Calculated properties

compound; symmetry; system; method; remark; result
SrAs2Se3S; P1, triclinic; P1 ordered phase, 41% dissimilar pairs; r²SCAN; -; volume 29 Å³ per atom
BaAl2ZrO6; P21/c; +1.2% biaxial strain in the (001) plane; mBJ; -; calculated smallest direct gap 5.356 eV
CoPt3Al12; P4/mmm, tetragonal; -1.5% isotropic strain within the (001) plane; EAM (force field); -; "energy relative to the unstrained cell 3.651 meV/atom; mean in-plane stress, positive in tension -2.576 GPa"
Ca2GeS4; P2_1/m, monoclinic; -; GLLB-SC; -; mean electron effective mass 1.10 electron masses
C4H9NO4Se; Pc, monoclinic; pressure: 2 GPa; HSE06+D3; -; calculated smallest direct gap 5.196 eV
KNaPuCl6; Cm, monoclinic; -; PBEsol; -; formation energy -1.8 eV per atom
Sn3Ge5Se8; Cm, monoclinic; Cm ordered phase, 75% dissimilar pairs; PET-MAD-S 1.6 (machine-learned potential); doubtful: it includes the strain energy of another functional's geometry; formation energy -0.3 eV per atom
PdSi3P4; I-42m, tetragonal; -; PBEsol; doubtful: the gap is so narrow that the bands may be inverted; mean electron effective mass 0.43 electron masses
Hf3TiC2O2; P-3m1, trigonal; -; SevenNet-l3i5 (machine-learned potential); -; volume 12 Å³ per atom
FeAl6Ge2; P-62m, hexagonal; -; optPBE-vdW; -; formation energy -0.1 eV per atom
delafossite AgGaO2; R-3m, rhombohedral; +0.75% isotropic strain within the (0001) plane; PBEsol; doubtful; hole mass (harmonic mean over directions) 0.669 m_e
Ag2Zn3Al3; R32; -; PBEsol; -; lowest optical phonon at the zone centre (negative if imaginary) 63.89 cm⁻¹